When GdCu2Al10 (Cmcm) is calculated with PBE+U, the volume is 16.7 Å³ per atom.

When Pt5InAs (P4/mmm) is calculated with MACE-MPA-0 (machine-learned potential), the formation energy is -0.34 eV per atom.

When LiNbNCl (P-6m2) (+2.4% equibiaxial strain in (0001)) is calculated with r2SCAN+D3(BJ), the volume is 13.5 Å³ per atom.

We ran DFT (PBE) on Pt2Cu3 (P63/mmc) and found that its density of states within about 0.2 eV of the Fermi level is 1.004 states/eV per atom.